BEEF-vdW run on monoclinic ordered Sn0.5Ge0.5Se2 [C2/m], +0.75% biaxial strain parallel to (100) finished: E(ε) − E(0) = 1.032 meV/atom, avg. in-plane stress (+ = tension) = 0.809 GPa
r2SCAN run on rhombohedral ordered KBa0.5Sr0.5I3 [R3], -1.5% biaxial (0001) strain at constant perpendicular cell length finished: E(ε) − E(0) = 2.294 meV/atom, avg. in-plane stress (+ = tension) = -0.499 GPa
rMS-RPBEl run on cubic SnFeRuZr [F-43m], +2.4% [110] uniaxial strain finished: E(ε) − E(0) = 7.685 meV/atom, axial stress under uniaxial loading (tensile positive) = 6.551 GPa
r²SCAN+SOC run on orthorhombic ordered ZrMoAl0.75Ga0.25 [Amm2], +2.4% biaxial strain parallel to (001) (remark: doubtful) finished: E(ε) − E(0) = 19.01 meV/atom
GFN1-xTB (tight binding) run on zinc-blende GaN [F-43m], -3% biaxial strain in the (110) plane, other dimensions held finished: E(ε) − E(0) = 18.43 meV/atom, avg. in-plane stress (+ = tension) = -8.151 GPa
r²SCAN+rVV10 run on monoclinic PbBr3 [C2/m], shear strain of +3.38% between the [100] and [010] directions finished: E(ε) − E(0) = 1.477 meV/atom, shearing stress = 0.418 GPa
WC run on tetragonal SnSrK2S4 [I-42m], -1.5% biaxial strain parallel to (001) finished: E(ε) − E(0) = 2.212 meV/atom, avg. in-plane stress (+ = tension) = -0.819 GPa
PBEsol run on tetragonal ordered AlAs0.5Sb0.5 [I-42d], -1.2% biaxial strain parallel to (001) finished: E(ε) − E(0) = 2.239 meV/atom, avg. in-plane stress (+ = tension) = -1.141 GPa
MACE-MPA-0 (machine-learned potential) run on Cs2KRbAu4Se4 [Imm2], +2% uniaxial strain along [100], other dimensions held (remark: doubtful: it relaxed to a cell whose proportions differ from the given one's by over 8%) finished: E(ε) − E(0) = 1.578 meV/atom, axial stress under uniaxial loading (tensile positive) = 0.635 GPa
PET-OMAD-S (machine-learned potential) run on cubic magnesium orthogermanate [Fd-3m], -1.5% [001] uniaxial strain finished: E(ε) − E(0) = 1.490 meV/atom, axial stress under uniaxial loading (tensile positive) = -3.185 GPa
r2SCAN run on orthorhombic K4FrBr5 [Immm], +2.4% [010] uniaxial strain finished: E(ε) − E(0) = 2.059 meV/atom, axial stress under uniaxial loading (tensile positive) = 0.656 GPa
MACE-MPA-0 (machine-learned potential) run on cubic NiTaSi [F-43m], +1% biaxial strain parallel to (001) finished: E(ε) − E(0) = 3.060 meV/atom, avg. in-plane stress (+ = tension) = 3.242 GPa
WC run on tetragonal PtCs2F4Cl2 [I4/mmm], +2% [001] uniaxial strain finished: E(ε) − E(0) = 0.541 meV/atom, axial stress under uniaxial loading (tensile positive) = 0.395 GPa
PBEsol run on orthorhombic PbHf3O8 [Immm], -3% biaxial strain parallel to (001) finished: E(ε) − E(0) = 39.84 meV/atom, avg. in-plane stress (+ = tension) = -17.64 GPa
Stillinger-Weber (force field) run on zinc-blende ZnS [F-43m], -2% [001] uniaxial strain finished: E(ε) − E(0) = 1.336 meV/atom, axial stress under uniaxial loading (tensile positive) = -1.084 GPa
BLYP run on orthorhombic calcium magnesium oxide [Pmmn], +1.6% biaxial strain parallel to (001) finished: E(ε) − E(0) = 4.688 meV/atom, avg. in-plane stress (+ = tension) = 4.014 GPa
rVV10 run on trigonal ordered Hf0.25Zr0.25Ti0.5S2 [P3m1], -2% [11-20] uniaxial strain finished: E(ε) − E(0) = 3.517 meV/atom, axial stress under uniaxial loading (tensile positive) = -2.696 GPa
PBEsol run on monoclinic ZrLi2KCsSe4 [P2], -2% [100] uniaxial strain finished: E(ε) − E(0) = 1.152 meV/atom, axial stress under uniaxial loading (tensile positive) = -0.629 GPa
LDA run on orthorhombic PbNa2I4 [Cmmm], -1.2% biaxial strain parallel to (001) finished: E(ε) − E(0) = 0.991 meV/atom, avg. in-plane stress (+ = tension) = -0.381 GPa
PET-MAD-S 1.6+D3(BJ) (machine-learned potential) run on Mg2Cd3S3Se2 [R3m], +3% biaxial strain in the (0001) plane finished: E(ε) − E(0) = 13.13 meV/atom, avg. in-plane stress (+ = tension) = 2.704 GPa
WC run on rhombohedral ordered Mg0.5Cd0.5S [R3m], -0.5% [0001] uniaxial strain finished: E(ε) − E(0) = 0.123 meV/atom, axial stress under uniaxial loading (tensile positive) = -0.326 GPa
r2SCAN run on thortveitite (Sc2Si2O7) [C2/m], +1.5% biaxial strain in the (100) plane finished: E(ε) − E(0) = 4.298 meV/atom, avg. in-plane stress (+ = tension) = 3.963 GPa
SevenNet-0+D3(BJ) (machine-learned potential) run on monoclinic Y2O3 [C2/m], +2.25% uniaxial strain along [100], other dimensions held finished: E(ε) − E(0) = 3.692 meV/atom, axial stress under uniaxial loading (tensile positive) = 3.726 GPa
r²SCAN+D3(BJ)-ATM run on Cd3Zn3S2Te4 [Cm], +1.5% biaxial strain in the (001) plane finished: E(ε) − E(0) = 3.652 meV/atom, avg. in-plane stress (+ = tension) = 1.361 GPa
r²SCAN+SOC run on tetragonal In3AuAs2Te2 [P-4m2], shear strain of +6.75% between the [110] and [001] directions finished: E(ε) − E(0) = 12.21 meV/atom, shearing stress = 1.888 GPa
rigid-ion Morse (force field) run on Sr3Sc2O6 [I4/mmm], +1.2% biaxial strain in the (001) plane finished: E(ε) − E(0) = 3.846 meV/atom, avg. in-plane stress (+ = tension) = 3.232 GPa
MACE-MPA-0 (machine-learned potential) run on trigonal Nb2SrBa3O9 [P-3m1], uniaxial strain ∥ [11-20]: +3%, transverse dimensions constant finished: E(ε) − E(0) = 7.318 meV/atom, axial stress under uniaxial loading (tensile positive) = 4.585 GPa
LDA run on orthorhombic Al2PAsO8 [Cmmm], shear strain of +2.4% between the [001] and [100] directions finished: E(ε) − E(0) = 3.622 meV/atom, shearing stress = 5.767 GPa
PET-OMat-S (machine-learned potential) run on rhombohedral ordered MgS0.5Te0.5 [R3m], shear strain of +4.5% between the [1-100] and [0001] directions finished: E(ε) − E(0) = 2.120 meV/atom, shearing stress = 0.514 GPa
PET-MAD-S 1.6 (machine-learned potential) run on A15 RhNb3, +0.75% biaxial strain parallel to (001) finished: E(ε) − E(0) = 2.312 meV/atom, avg. in-plane stress (+ = tension) = 2.761 GPa
LDA run on Ca2SSe [R-3m], +1.5% uniaxial strain along [0001], other dimensions held finished: E(ε) − E(0) = 1.679 meV/atom, axial stress under uniaxial loading (tensile positive) = 1.561 GPa
PET-OMat-S (machine-learned potential) run on trigonal ordered Si0.5Ge0.5 [P-3m1], +0.75% biaxial strain parallel to (0001) finished: E(ε) − E(0) = 1.393 meV/atom, avg. in-plane stress (+ = tension) = 1.335 GPa